Computed values

compound	symmetry	system	theory	remark	result
CrNbCSi	R3m	at 3 GPa	MACE-MPA-0 (machine-learned potential)	-	volume 12.2 Å³/atom
Cd<sub>4</sub>Se<sub>3</sub>Te	P3m1	-1.5% [0001] uniaxial strain	HSE06 hybrid DFT	-	computed band gap 1.04 eV
IrHf<sub>2</sub>TaO<sub>8</sub>	Cmm2	-	MACE-MPA-0 (machine-learned potential)	without LO-TO splitting	top optical phonon 733 cm-1
CoNi<sub>2</sub>Cu	P3m1	-	DFT (PBE)	doubtful: it includes the strain energy of another functional's geometry	energy of formation 0.07 eV/atom